According to r²SCAN, LaAsP4 (space group P21/m) (at 300 K) has a wavenumber below which vibrational modes carry 50% of the heat current of 47 cm-1 and a wavenumber below which vibrational modes carry 90% of the heat current of 120 cm-1.
At the r²SCAN level, AgGeF$_6$ (space group P$\bar{1}$) (for T = 300 K) shows a wavenumber below which vibrational modes carry 50% of the heat current of 46 cm-1 and a wavenumber below which vibrational modes carry 90% of the heat current of 211 cm-1.
At the r2SCAN+rVV10 level, ScBiSe$_3$ (space group R3m) (for T = 300 K) shows a wavenumber below which vibrational modes carry 50% of the heat current of 34 cm-1 and a wavenumber below which vibrational modes carry 90% of the heat current of 92 cm-1.
According to r²SCAN, CuMg$_2$P$_2$O$_8$ (space group P$\bar{1}$) (for T = 300 K) has a wavenumber below which vibrational modes carry 50% of the heat current of 82 cm-1 and a wavenumber below which vibrational modes carry 90% of the heat current of 205 cm-1.